According to PBEsol on HSE06 geometries, Ca on Y's site next to F on O's site in cubic Y2O3 in Ia-3 (charge +1, spin 1/2, on the Y site with 6 O at a mean 2.28 Å, about C1 symmetry, nucleus: O with 4 Y at 2.26 to 2.34 Å, 2.86 Å from the atom with the most spin) has an a_iso(¹⁷O) of -4.12 MHz, a ¹⁷O dipolar hyperfine coupling T (A∥ = a_iso + 2T) of -12.9 MHz, an electric quadrupole interaction constant eQV_zz/h of O-17 of -1.51 MHz and a local spin population from Voronoi analysis of 0.085 electrons.

At the PBEsol level, substitutional Fe on the Zr site at a prismatic ⟨a⟩ edge dislocation in Zr in P6_3/mmc (Burgers vector b = 1/3⟨11-20⟩, dislocation line ∥ [0001], glide plane (1-100), defect spacing along the line 10.2 Å) shows a distance between Fe and its closest neighboring atom at the core of 2.51 Å, a q_Löwdin(Fe) at the dislocation core of 0.27 e, a distance of the lowest-energy site from the dislocation core centre of 2.3 Å and an excess Voronoi cell volume at its preferred segregation site in the solute-free core of -4.0 %.

According to optB88-vdW//rev-vdW-DF2, the reaction 2 MoCl5(g) + 10/3 (CH3)2NNH2(g) → Mo2N(s) + 10/3 CH3NCH2(g) + 7/6 N2(g) + 10 HCl(g) (remark: this method missed its lab check, putting depositions too far uphill) has a ΔE_el for the reaction of 2.40 eV, a Gibbs reaction energy at 200 °C, all gases at 1 bar each of -5.03 eV, a Gibbs reaction energy at 300 °C, all gases at 1 bar each of -6.30 eV and a Gibbs reaction energy at 400 °C, all gases at 1 bar each of -7.58 eV.

According to r2SCAN+rVV10, a gain peak (mostly the O-H stretch of hydrogen-bonded OH bonded to Si; the lower in wavenumber of 2 such) in the infrared difference spectrum (after less before, reacting groups only, field normal to the surface, 20 cm-1 line width) of the step O-H* + Hf(NMe2)4 → O-Hf(NMe2)3* + HNMe2 on 4H-SiC(0001) passivated with one OH group per surface silicon (cell area 1.0 nm²) (remark: an idealized termination; the product may have lower forms) has a harm. freq. of 2372 cm^-1.

At the r2SCAN ΔSCF on r2SCAN+rVV10 geometries level, a surface Cu atom (bonded to H and 8 Cu, and to Si of the adsorbate; 0.1 Å above the adsorbate-free surface's top heavy atom; one of 2 alike) beside intact adsorbed SiH4 on pristine Cu(100) (surface concentration Γ = 0.99 nm⁻²) (remark: its lab check passed, but had no case like this; at best metastable, as a reacted form is lower) shows a Cu 2p3/2 core-level binding energy relative to E_F (calibrated against one experimental peak) of 933.19 eV, a Cu 2p3/2 core-level shift with respect to the substrate line of 0.39 eV, a Cu 2p3/2 CLS in the initial-state approximation, relative to the substrate peak of 0.52 eV and a final-state component of the Cu 2p3/2 CLS (referenced to the substrate line) of -0.13 eV.

At the HISS level, a near-interface oxygen interstitial in a-Al2O3/ML-MoS2 (at a depth of 5.5 Å in amorphous Al2O3 from interface 1, bonded to 2 Al + 1 O for q = +1 and to 3 Al for q = -2) (remark: one site in one model; a metastable level in HSE06; not converged with the cell's size; its depth differs with its charge; the same calculation in HSE06 missed its lab check) shows a trap level E_t(-1/-2) measured from E_V of the MoS2 monolayer of 0.98 eV.

According to r2SCAN ΔSCF on r2SCAN+rVV10 geometries, a C atom (in C2H6In; bonded to 3 H and In) of reacted InMe3 (split into C2H6In (on Al and F) and CH3 (on Al)) on AlN(0001) surface with three F atoms per four surface Al atoms (surface concentration Γ = 1.00 nm⁻²) (remark: its lab check passed, but had no case like this; the slab has an unscreened polarization field; the slab's own field lowers the top's lines by roughly 0.55 eV against the substrate's; other products may be lower) has a C 1s BE (vs. E_vac of the adsorbate-free surface, one-point calibration to experiment) of 290.11 eV.

At the r2SCAN+rVV10 level, the band of the Mo-Cl stretch of Cl bonded to Mo (mixed with the wag of NH2 bonded to Si; motion of the slab's own bonds; 2 modes per cell) at the reacting site after the step N-H* + MoO2Cl2 → N-MoO2Cl* + HCl on (2×1)-reconstructed Si(100) surface with each dimer capped by one NH2 and one H and all NH2 on the same side of the row (cell area 1.2 nm²) (remark: not checked against measurements; the product may have lower forms) shows an I_IR per cell (E ⊥ surface) of 26 km/mol.

At the r2SCAN level, an O atom (bonded to 3 In; to 3 In and 1 Zn without the defect; 2.84 Å from the defect) at an O vacancy (charge +2; the missing O was bonded to 2 In and 2 Zn; nearest metals In at 2.1 Å, In at 2.2 Å, Zn at 2.4 Å, Zn at 2.7 Å and Zn at 3.3 Å) in amorphous In-Zn-O with In:Zn = 1:1 (remark: not checked against measurements; a learned potential made the glass; without the cell's charged background, about 0.2 eV higher per unit of positive charge; with the core hole its sign may differ) shows an initial-state O 1s binding energy relative to the average for oxygen in the defect-free film of -0.36 eV and an initial-state O 1s core-level shift (CLS) from the same atom's binding energy in the pristine structure of -0.33 eV.

At the r2SCAN+rVV10 level, a single Hf adatom on bare α-Al2O3(0001) (remark: this method missed its lab check on metal adatoms; the program warned about an electronic state; one such structure, met by chance) shows an adsorption energy from the free atom, once it has entered or rearranged the surface of -4.947 eV.

At the LDA level, rutile TiO2 with 1 Ti replaced by Lu and 1 O by F in a supercell of 16 formula units (lowest-energy configuration in the search, zero-stress geometry, symmetry Cm) (remark: not checked against measurements; the rutile cell can't hold a distortion that may lower it; 4f levels left out) shows a calculated VBM–CBM gap of 1.91 eV.

According to r2SCAN+rVV10, the reaction Si-O + HCl → Si-Cl + H-O of one molecule with one Si-O bond in low-density a-SiO2 (a single 1.64 Å bond, picked for its low product energy, between the attacked Si (bound to 4 O) and the leaving O (bound to 2 Si, bond angle 134°)) (remark: this method missed its lab check on reaction energies; the glass is a bond-switching model) has an E(product) − E(empty glass) − E(free molecule) of -0.27 eV.

According to RPBE//rev-vdW-DF2, the reaction MoCp2Cl2* → Mo(cyclo[CCHCHCHCH])CpCl2* + H* on Mo(110) precovered with 9.1 NH per nm² (surface cell area 1.75 nm²) (remark: the layer rearranges into a higher form than its reference, and a lower one may exist; an adsorbed state may be short-lived; the layer has a lower arrangement that the search missed; the barrier may be too low, as DFT didn't follow the whole path; the reactant is unbound in this method, so this means little) has an activation energy from the adsorbed reactant of 1.63 eV.

According to PBEsol, diffusion of interstitial Co in rutile SnO2 (path: the lowest for long-range travel along one line, charge +3) (remark: a change of spin could lower the barrier; the supercell may bias an open shell's anisotropy; not checked against measurements) has a lowest eigenvalue of the saddle-point elastic dipole tensor relative to the orientation-averaged ground state (positive for lattice expansion) of 4.6 eV, a middle principal value of the elastic dipole difference between the transition state and the orientational average of the ground state, positive for expansion of 4.8 eV and a max. principal value of the migration dipole tensor, transition state minus orientational average of the ground state (> 0 for expansion) of 4.8 eV.

At the PBEsol on HSE06 geometries level, a Zr–Zr defect pair (Zr_{Hf}–Zr_{Hf}) in ferroelectric orthorhombic HfO2 (charge -1, spin 1/2, about C1 symmetry, nucleus: O with 1 Hf at 2.03 Å and 2 Zr at 2.08 to 2.12 Å, 2.12 Å from the atom with the most spin) (remark: the electron may be partly the host's own) shows an a_iso(¹⁷O) of 3.64 MHz, a ¹⁷O dipolar hyperfine coupling T (A∥ = a_iso + 2T) of -1.19 MHz, an electric quadrupole interaction constant eQV_zz/h of O-17 of 1.17 MHz and a local spin population from Voronoi analysis of 0.033 electrons.

At the HSEsol level, an Y–H defect pair (Y_{Hf}–H_{i}) in HfSiO4 in I4_1/amd (most stable geometry for each charge state) (remark: not checked against measurements) shows an Ω_rel for q = +1 with E_F at the valence-band maximum of 9.8 Å^3 and a relaxation volume in charge state +1 with the Fermi level at the conduction band minimum of 13.4 Å^3.

According to rev-vdW-DF2, CH2C(CH)CH2_ads → CH2C(C)CH2_ads + H_ads on aluminum-terminated Ni2Al3(10-11) (remark: not checked against measurements) has a reaction energy with each species adsorbed separately of 0.19 eV.

At the r2SCAN-D4//ωB97X-D3(BJ) (ωB97X-V for some structures) level, the reactant complex for gas-phase abstraction from CoH(PF3)4 by atomic hydrogen to give Co(PF3)4 and H2 (total electron spin 1/2) (remark: not checked against measurements) shows an enthalpy relative to the separated reactants at 298 K of -59.4 kJ/mol.

At the ωB97X-D3(BJ) level, the gas-phase addition MoO2(acac)2 + Si2H6 → MoO(SiH3O)(SiH3)(acac)2 (acac: acetylacetonate) shows an entropy of activation at 298 K with respect to the free reactants (singlet channel, 1 bar standard state) of -194.3 J/(mol K) and a zero-point vibrational energy contribution to the enthalpy of activation from separated reactants along the singlet path of 9.2 kJ/mol.

At the HSE06 level, a Ni dopant on a B site in cubic BN (charge -1, spin 1, about Cs symmetry, nucleus: B with 4 N at 1.51 to 1.59 Å, 2.58 Å from the atom with the most spin, mean of 2 alike) (remark: in a test radical the isotropic part was over 25% off the all-electron value) shows a smallest-magnitude ¹¹B A-tensor principal component of 1.05 MHz, a principal ¹¹B hyperfine coupling constant with the second-largest absolute value of -2.22 MHz, a largest-magnitude principal value of the ¹¹B hyperfine tensor of -2.82 MHz and a part of the ¹¹B hyperfine constant a_iso due to core-electron spin polarization of 0.26 MHz.

According to LDA, a bilayer of GaSe-type Ga2SSe (Se-Ga-Ga-S from the bottom) on GaSe in AbbA BaaB stacking (stacking sequence read from the bottom up, capital letters denote anions, lattice-matched by strain) (remark: not checked against measurements) has an energy of the valence band top measured from the vacuum level above of -5.908 eV and a conduction band minimum relative to the top vacuum level of -4.224 eV.

According to HSE06, a vacant Ge site near the boundary between SiO2 and a Ge(001) substrate (4.9 Å deep on the Ge side of interface 1, 4 Ge bonds at the site) (remark: one site in one model; one charge is only metastable; a nearby site is lower; a lower state of another sort isn't counted; not converged with the cell's size; this method missed its lab check) has a vertical (Franck–Condon) transition level from charge state -3 to -4, above E_V of Ge of 1.17 eV, a relaxation energy after the vertical transition from charge -3 to -4 of 0.18 eV, a vertical (Franck–Condon) transition level from charge state -4 to -3, above E_V of Ge of 0.92 eV, a relaxation energy after the vertical transition from charge -4 to -3 of 0.08 eV and a mass-weighted displacement ΔQ between charge states -3 and -4 of 2.5 amu^½ Å.

According to ωB97M-V/C-PCM//B3LYP-D4, Zr silicate Zr-O scission by H2O2(aq) (cluster model Zr(OH)3-OSi(OH)3, no O-O scission) (3 additional explicit H₂O, etchant at 1 mol L⁻¹, path starting with binding of the new group at the metal center) (remark: this method missed its lab check; the metal has fewer neighbors than in many solids, so may react far more easily than its film; the metal may hold too few waters; ωB97M-V's barriers on metals are below measured ones; forms with a further bridge, which can be much lower, were left out) has a Gibbs free energy of activation ΔG‡ at 25 °C for the greatest climb from the reactants or any previously reached minimum of 65.4 kJ/mol and a base-10 logarithm of the per-bond Eyring rate in s⁻¹ at 25 °C and an etchant concentration of 1 mol L⁻¹ of 1.3.

According to HSE06 on r2SCAN geometries, a Ga atom (bonded to 5 O; 3.92 Å from the defect) at interstitial H (charge +1; as a hydroxyl; nearest metals Ga at 2.4 Å, Ga at 2.5 Å, Ga at 2.6 Å, In at 2.8 Å and Zn at 2.8 Å) in a-In–Ga–Zn–O with cation ratio In:Ga:Zn = 2:3:1 (remark: such values missed their lab check; a learned potential made the glass) has a nuclear quadrupole coupling constant C_Q of ⁷¹Ga of -23.9 MHz.